Computed values

Calculations on the gas-phase conversion of WOF4 to WO(PH2)F3 via protonolysis by PH3 with release of HF with ωB97X-D3(BJ) yield an internuclear separation of the reacting W–F bond in the first reactant of 1.85 Å, a MBO of the reacting W–F bond in reactant 1 of 1.02, a q_Hirshfeld(W) in the first reactant of 1.01 e, a d(H–P) of the reacting bond in the second reactant of 1.42 Å and a Mayer bond order of the reacting H-P bond in the second reactant of 0.98.